First-principles data

IrAl in Pm-3m, randomly placed Ir vacancies, 6.1 per 100 lattice sites, or 12% of the Ir sites | GGA-PBEsol | minimum Ir–Ir nearest-neighbor distance 2.88 angstrom | closest Ir···Al contact 2.50 angstrom | minimum Al–Al nearest-neighbor distance 2.68 angstrom